First-principles data

Ru4SbP in P4mm by rev-vdW-DF2 (remark: doubtful: it includes the strain energy of another functional's geometry) => energy of formation 0.0 eV/atom
Pb3Se2Te in I4/mmm by DFT (PBE) => energy of formation -0.5 eV/atom
HfNbO4 in P21/m by DFT (PBEsol) (remark: doubtful: it includes the strain energy of another functional's geometry) => energy of formation -3.0 eV/atom
Au2ZnSiSe4 in I-4 by PET-OMat-S (machine-learned potential) => energy of formation -0.3 eV/atom
Al4Sb3Bi in Cm by LAK (remark: doubtful: it includes the strain energy of another functional's geometry) => energy of formation -0.1 eV/atom
GeSi7C8 in R3m by DFT (PBEsol) (remark: doubtful: it includes the strain energy of another functional's geometry) => energy of formation -0.1 eV/atom
Cd2AsI in P-6m2 by LAK (remark: doubtful: it includes the strain energy of another functional's geometry) => energy of formation -0.3 eV/atom
HfGeO4 in P-421m by r2SCAN meta-GGA => energy of formation -2.8 eV/atom
Hg5Se2Te3 in I-4m2 by RPBE => energy of formation -0.3 eV/atom
Ba2MnNiO6 in P4/mmm by DFT (PBE) => energy of formation -1.8 eV/atom
TaCo2Al in P4/mmm by r2SCAN meta-GGA (remark: doubtful: it includes the strain energy of another functional's geometry) => energy of formation -0.3 eV/atom
TlGaSe2 in P-6m2 by PBE+D3(BJ) => energy of formation -0.3 eV/atom
NaKH2S2 in Pccm by DFT (PBE) => energy of formation -0.7 eV/atom
MgGe2SnO5 in P3m1 by SevenNet-0 (machine-learned potential) (remark: doubtful: it includes the strain energy of another functional's geometry) => energy of formation -1.4 eV/atom
SnGe7 in Pmm2 by rev-vdW-DF2 (remark: doubtful: it includes the strain energy of another functional's geometry) => energy of formation 0.1 eV/atom
In8TeS3Se4 in P3m1 by r2SCAN+D3(BJ) => energy of formation -0.6 eV/atom
FeIr6Pd in P4/mmm by MACE-MPA-0 (machine-learned potential) => energy of formation 0.1 eV/atom
Al2SbAs in P-4m2 by r2SCAN+D3(BJ)-ATM (remark: doubtful: it includes the strain energy of another functional's geometry) => energy of formation -0.4 eV/atom
Ni2Ti4O9F2 in C2/m by PBE+U => energy of formation -2.9 eV/atom
FePb2TaO6 in Fm-3m by DFT (PBE) (remark: not the ground state) => energy of formation -1.7 eV/atom
SrCaMg4 in P63mc by PET-OMat-S (machine-learned potential) => energy of formation -0.1 eV/atom
Mn2FeCo in Pmm2 by DFT-LDA (remark: doubtful: it includes the strain energy of another functional's geometry) => energy of formation -0.1 eV/atom
WSSe in R3m by DFT-LDA => energy of formation -0.8 eV/atom
Sn2S2SeTe in P3m1 by DFT (PBE) (remark: doubtful: it includes the strain energy of another functional's geometry) => energy of formation -0.1 eV/atom